Calculated properties

* MoWGeSi₃ [Amm2, orthorhombic], (010) surface, film thickness 9.2 Å: PBEsol calculated band gap 0.0 eV
* Sn₃HfO₈ [P2/m, monoclinic], neutral point defect Va_O (site 4 of 4), 24-atom cell, μ_i = μ_i(pure element): PBE formation energy 4.2 eV
* WTe2 [Pmn21], sheet, 2 layers: LDA density of states within about 0.2 eV of the Fermi level 0.203 states/eV per atom
* FePt [C2/m, monoclinic], neutral point defect Va_Fe, 32-atom simulation cell, Fe-rich chemical potentials: PET-OMat-S (machine-learned potential) formation energy 1.3 eV